With DFT-r2SCAN, we obtain for La3GaGe (No. 59) a product of resistivity and electron mean free path along the least favourable axis of 75.1 ×10⁻¹⁶ Ω m².
Calculations on Fe3V(PO4)4 (No. 6) with r2SCAN+U yield a shortest P–O bond length of 1.51 angstrom, a shortest Fe–O bond length of 1.92 angstrom and a shortest V–O bond length of 1.92 angstrom.
Calculations on La2SbTe (No. 59) with r2SCAN+rVV10 yield an electric field gradient (EFG) Vzz at antimony nuclei of 2.24 ×10²¹ V/m², an asymmetry parameter of the electric field gradient at Sb of 0.69, a Sb quadrupolar coupling constant CQ (absolute value) of 29.4 MHz, a highest pure quadrupole resonance frequency of antimony of 8.19 MHz, an electric field gradient (EFG) Vzz at tellurium nuclei of 1.35 ×10²¹ V/m² and an asymmetry parameter of the electric field gradient at Te of 0.66.
Calculations on Ba2Ag5Ga4 (No. 69) with DFT-r2SCAN yield a Fermi-level density of states of 0.53 per eV per atom.
With DFT-r2SCAN, we obtain for AcCoPH (No. 129) an absolute value of the spin moment μS at the Co site (SOC included) of 0.77 μB and a net spin moment with SOC of 0.70 μB per formula unit.
With DFT-r2SCAN, we obtain for LaIr2Zn4 (No. 136) a Fermi-level density of states g(EF) in the presence of SOC of 0.35 per eV per atom and a spin-orbit-corrected cohesive energy E_coh of 3.68 eV atom⁻¹.
With DFT-r2SCAN, we obtain for Ni3V2Se8 (Pbam) a 3d orbital population per Ni atom (occupied states) of 8.7, a Ni 3d-band center vs. VBM (occupied states) of -1.97 eV, a 3d orbital population per V atom (occupied states) of 3.9, a V 3d-band center vs. VBM (occupied states) of -2.18 eV, a 4p orbital population per Se atom (occupied states) of 4.4 and a Se 4p-band center vs. VBM (occupied states) of -3.23 eV.
With DFT-r2SCAN, we obtain for KPdPuS3 (Cmcm) a hole effective mass along [100] of 0.72 m_e and a c-axis hole mass mh,c of 2.2 m_e.
With DFT-r2SCAN, we obtain for ZrNiRuIn (No. 216) an unscreened plasma frequency of 3.66 eV, an RMS Fermi velocity of 3.67 ×10⁵ m/s, a resistivity–mean free path product (ρλ) of 15.0 ×10⁻¹⁶ Ω m² and a spin polarization of the current of 52 %.
With DFT-r2SCAN, we obtain for Li5SiN3 (C2/c) an electron density-of-states effective mass of 0.53 m_e, an effective density of states in the conduction band at room temperature of 9.7e+18 cm⁻³, an energy of the next conduction band above the lowest one of 0.00 eV, a hole eff. mass of 1.8 m_e, a hole DOS mass mdh of 4.3 m_e and a 300 K effective density of valence-band states NV of 2.2e+20 cm⁻³.
With DFT-r2SCAN, we obtain for Sr3Pd3Al (No. 12) a mean net atomic charge of Sr from Bader analysis of 1.29 e, a mean net atomic charge of Pd from Bader analysis of -1.70 e and a mean net atomic charge of Al from Bader analysis of 1.22 e.
Calculations on Rb2CrF6 (No. 225) with r2SCAN+U yield an E_form of -2.98 eV atom⁻¹.